Simulation summary

compound & space group & case & functional & result & experimental value \\
\hline
Cu$_2$CdGeSeSTe$_2$ & Cm, monoclinic & - & r2SCAN meta-GGA & length of lattice vector a 8.341 Å; cell length b 8.396 Å; length of lattice vector c 7.023 Å; density 5.662 g/cc; average nearest-neighbour interatomic distance 2.419 Å; β (conventional cell) 126.0 deg & - \\
Ta$_6$AgAu$_3$ & Amm2, orthorhombic & - & r2SCAN meta-GGA & length of lattice vector a 4.772 Å; cell length b 4.772 Å; length of lattice vector c 15.40 Å; density 16.90 g/cc; average nearest-neighbour interatomic distance 2.823 Å & - \\
Sr3Sc2O5S & P4/mmm & - & r2SCAN meta-GGA & length of lattice vector a 4.069 Å; length of lattice vector c 10.80 Å; density 4.319 g/cc; average nearest-neighbour interatomic distance 2.308 Å; minimum first-shell coordination distance d$_{min}$ of S 3.325 Å; longest S–X distance (X = first-shell neighbor) 4.069 Å & - \\
Zr3GeO8 & I-42m & - & r2SCAN meta-GGA & length of lattice vector a 5.015 Å; length of lattice vector c 10.49 Å; density 5.968 g/cc; average nearest-neighbour interatomic distance 1.944 Å; minimum first-shell coordination distance d$_{min}$ of O 1.776 Å; longest O–X distance (X = first-shell neighbor) 2.179 Å & a = 5.005, c = 10.55 Å (neutron diffraction) \\
LuTaS$_4$ & C2/c, monoclinic & under uniaxial strain of +1.5% in the [001] direction & HSE06 hybrid DFT & length of lattice vector a 7.789 Å; cell length b 13.33 Å; length of lattice vector c 6.152 Å; density 6.334 g/cc; average nearest-neighbour interatomic distance 2.427 Å; minimum first-shell coordination distance d$_{min}$ of Lu 2.683 Å & - \\
Pd$_9$AlIn$_2$ & Immm, orthorhombic & - & r2SCAN meta-GGA & length of lattice vector a 4.130 Å; cell length b 7.300 Å; length of lattice vector c 12.36 Å; density 10.83 g/cc; average nearest-neighbour interatomic distance 2.694 Å; minimum first-shell coordination distance d$_{min}$ of In 2.799 Å & - \\
GaAl$_3$P$_3$Sb & Cm, monoclinic & under uniaxial strain of -2% in the [010] direction & HSE06 hybrid DFT & length of lattice vector a 14.86 Å; cell length b 3.904 Å; length of lattice vector c 6.937 Å; density 3.408 g/cc; average nearest-neighbour interatomic distance 2.400 Å; minimum first-shell coordination distance d$_{min}$ of Al 2.358 Å & - \\
SrCuGe$_3$ & I4mm, tetragonal & - & r2SCAN meta-GGA & length of lattice vector a 4.461 Å; length of lattice vector c 10.03 Å; density 6.142 g/cc; average nearest-neighbour interatomic distance 2.638 Å & - \\
Ca$_2$FeCo$_3$Si$_2$P$_2$ & C2, monoclinic & -1.2% isotropic strain within the (001) plane & r2SCAN meta-GGA & length of lattice vector a 5.330 Å; cell length b 9.680 Å; length of lattice vector c 5.424 Å; density 5.114 g/cc; average nearest-neighbour interatomic distance 2.349 Å; minimum first-shell coordination distance d$_{min}$ of Fe 2.181 Å & - \\
Hf$_3$ZrTi$_2$Au$_3$Cu$_3$ & Cmm2, orthorhombic & - & r2SCAN meta-GGA & length of lattice vector a 4.714 Å; cell length b 14.15 Å; length of lattice vector c 6.216 Å; density 12.04 g/cc; average nearest-neighbour interatomic distance 2.738 Å; minimum first-shell coordination distance d$_{min}$ of Hf 2.744 Å & - \\
VTa$_2$NbC$_4$ & Pmmm, orthorhombic & - & DFT (PBEsol) & length of lattice vector a 3.097 Å; cell length b 4.385 Å; length of lattice vector c 6.179 Å; density 10.96 g/cc; average nearest-neighbour interatomic distance 2.164 Å & - \\
Ba$_3$Ti$_2$S$_7$ & I4/mmm, tetragonal & at 1 GPa & DFT (PBEsol) & length of lattice vector a 4.709 Å; length of lattice vector c 24.84 Å; density 4.413 g/cc; average nearest-neighbour interatomic distance 2.571 Å; minimum first-shell coordination distance d$_{min}$ of Ba 3.067 Å; longest Ba–X distance (X = first-shell neighbor) 3.349 Å & - \\